First-principles data

According to r2SCAN+rVV10, P2 Sc1 Se6 in R3 has a logarithmic volume derivative of the magnetic moment of 0.03 and a bulk modulus under hydrostatic loading of 18.0 GPa. According to r2SCAN, Ga4 Ir1 Sr2 Zn3 in P-4m2 has an imaginary dielectric function ε2 (interband only) at 3 eV of 10 and an imaginary dielectric function ε2 (interband only) at 5 eV of 6.1. At the r2SCAN+rVV10 level, Cl2 F6 Re1 in Pc shows a magnitude of the Re spin magnetic moment with spin-orbit coupling of 0.41 Bohr magnetons and a net μ_spin (SOC) of 0.95 μB per formula unit. According to r2SCAN, Au3 Cu2 Pd8 in P2/m has a volume of 15.4 Å3/atom. At the r2SCAN+rVV10 level, C10H12Co2N2O10 in P21/c shows a formation enthalpy of -0.68 eV/atom. At the r2SCAN level, Ba6Ge2O in P21/c shows a K0 of 22 GPa. According to r2SCAN, Pd2 Zn13 in C2/m has a volume of 14.3 Å3/atom. At the HSE06 level, Fr1 O4 Pu1 in P4/mmm shows a calculated smallest direct band-gap energy Eg,dir of 2.29 eV.